With r²SCAN+rVV10, we obtain for La2Ru (C2/m) an average interband ε₂ between 800 and 2500 nm of 40.

With HSE06, we obtain for ZnNiSnO4 (Imma) a calculated energy band gap of 2.61 eV.

With r²SCAN+rVV10, we obtain for C5H6N6S4 (P-1) a C44 of 5.1 GPa, a C55 of 13.1 GPa, a C66 of 9.4 GPa, a C14 of 0.6 GPa, a C15 of -1.0 GPa and a C16 of -7.1 GPa.

Calculations on natisite-type GeNa2O5Ti with r2SCAN yield a ∂Eg/∂p of 25.5 meV/GPa, a calculated ∂Eg/∂(ln V) of -2.31 eV, a calculated aV (lowest direct gap) of -2.31 eV and a modulus of hydrostatic compression of 90.6 GPa.

With r2SCAN, we obtain for Y4Rh2In5 (P2/m) a cell volume per atom of 24.1 Å³/atom.

With r2SCAN, we obtain for InPPt5 (P4/mmm) an ε2^inter(0.5 eV) of 11, an ε2^inter(0.75 eV) of 22, an ε2^inter(1 eV) of 39, an ε2^inter(1.25 eV) of 49, an ε2^inter(1.5 eV) of 40 and an ε2^inter(2 eV) of 28.

With r2SCAN, we obtain for AlMn4Ti5 (P4/mmm) a bulk modulus B0 of 105 GPa.

Calculations on Al5ScTi2 (I4/mmm) with r2SCAN (remark: metallic, and in good metals electrons carry most of the heat) yield a B/G of 1.29, a P-wave velocity VP of 7.86 km s⁻¹, a speed of sound (transverse waves) of 4.85 km s⁻¹, a mean sound velocity vm of 5.35 km s⁻¹, a Debye temperature (ΘD) of 624 K and a minimum lattice thermal conductivity of 1.5 W/(m·K).